{"formula": "delta2-molybdenum mononitride", "xc": "LDA", "E_f [eV atom⁻¹]": -0.77, "experimental value": "MoN (phase not stated): formation enthalpy = -17 kcal/mol"}
{"formula": "PZT 50/50", "sg": "P4mm", "xc": "PBEsol", "relative total energy (Pmm2 phase taken as zero) [meV per atom]": -9.42}
{"formula": "PbHf2W2S6", "sg": "P4/mmm", "xc": "PET-OMAD-S (machine-learned potential)", "remark": "without LO-TO splitting", "maximum zone-center phonon frequency (no LO-TO splitting) [cm^-1]": 389}
{"formula": "ZrPtSi", "sg": "P4/nmm", "xc": "SevenNet-0 (machine-learned potential)", "total energy with respect to the F4̄3m-ordered phase [meV per atom]": 269.3}
{"formula": "cubic perovskite CsHgF₃", "sg": "Pm3̄m", "case": "+2% biaxial strain in the (001) plane", "xc": "PET-MAD-S 1.6 (machine-learned potential)", "E_strain [meV per atom]": 4.286, "avg. in-plane stress (+ = tension) [GPa]": 1.736}
{"formula": "TaW₂Mo", "sg": "C2/c", "xc": "r2SCAN", "calculated density [g/cm³]": 16.39, "avg. NN distance r_NN [angstrom]": 2.762, "lattice parameter a [angstrom]": 6.397, "lattice constant b [angstrom]": 9.007, "cell parameter along the c axis [angstrom]": 5.540, "angle between the a and c axes of the conventional cell [°]": 125.1}
{"formula": "BaSr₂O₃", "sg": "P3̄m1", "case": "-1% uniaxial strain along [0001]", "xc": "rigid-ion Morse (force field)", "E_strain [meV per atom]": 0.359, "σ (uniaxial, tension positive) [GPa]": -0.630}
{"formula": "ordered Ge₀.₅Si₀.₅O₂", "sg": "Cmmm", "case": "+2.4% uniaxial strain along [100], other dimensions held", "xc": "SevenNet-l3i5 (machine-learned potential)", "E_strain [meV per atom]": 7.797, "σ (uniaxial, tension positive) [GPa]": 11.46}
{"formula": "IrOTe", "sg": "P3m1", "xc": "r2SCAN+rVV10", "volume [Å³ per atom]": 16.9}
{"formula": "PbBi₂TiO₆", "sg": "R3", "case": "+2% biaxial strain in the (0001) plane, other dimensions held", "xc": "LDA+U", "computed minimum vertical band gap [eV]": 2.253}
{"formula": "Ge₂BiGaS₅", "sg": "P3m1", "xc": "revTPSS", "computed bandgap energy [eV]": 0.00}
{"formula": "Sn2SSe", "sg": "P4/mmm", "xc": "SevenNet-l3i5 (machine-learned potential)", "single-crystal elastic constant C44 [GPa]": 12.44}
{"formula": "TiIrSi₂", "sg": "P2₁/m", "case": "+0.75% uniaxial strain along [001]", "xc": "PBE", "DOS within ~0.2 eV of E_F [states/eV per atom]": 0.544}
{"formula": "BaSrTiPbO₆", "sg": "Pmm2", "xc": "TPSS", "electron band mass [m₀]": 0.52}
{"formula": "MnZnSe₂", "sg": "C2/m", "case": "+1% biaxial strain in the (001) plane", "xc": "PET-OMat-S (machine-learned potential)", "volume [Å³ per atom]": 20.1}
{"formula": "B₅Sb₃As₂", "sg": "Imm2", "xc": "PBE0@PBE", "computed bandgap energy [eV]": 1.86}
{"formula": "SnZrTiS₆", "case": "atomically thin sheet", "xc": "LDA", "computed minimum vertical band gap [eV]": 0.745}
{"formula": "Co₂PdPtNi₂", "sg": "P3m1", "case": "+1.6% uniaxial strain along [0001], other dimensions held", "xc": "r2SCAN+rVV10", "magnetic moment [μB/atom]": 1.00}
{"formula": "BiFe2SbO6", "sg": "Cm", "case": "-2% biaxial strain in the (100) plane", "xc": "SevenNet-0 (machine-learned potential)", "E_strain [meV per atom]": 4.320, "avg. in-plane stress (+ = tension) [GPa]": -2.524}
{"formula": "Pb₂SnTiO₆", "sg": "P4mm", "xc": "MACE-MPA-0 (machine-learned potential)", "remark": "without LO-TO splitting", "maximum zone-center phonon frequency (no LO-TO splitting) [cm^-1]": 713}
{"formula": "Gd₄Rh₉Si₅", "sg": "R3̄m", "xc": "PBE+U", "E_f [eV atom⁻¹]": -0.99}
{"formula": "ordered In₀.₅Ga₀.₅P", "sg": "P3m1", "case": "+0.8% biaxial strain in the (0001) plane", "xc": "PW91", "computed bandgap energy [eV]": 0.34, "experimental value": "In0.5Ga0.5P (phase not stated): band gap = 1.83 eV (p-type layer in tandem cell)"}
{"formula": "Sn₂Si₂Ge₃C", "sg": "Cm", "xc": "r2SCAN", "computed bandgap energy [eV]": 0.00}
{"formula": "A15 Zr₃Au", "case": "+1% biaxial strain in the (110) plane", "xc": "PET-OMat-S (machine-learned potential)", "E_strain [meV per atom]": 2.552, "avg. in-plane stress (+ = tension) [GPa]": 1.940}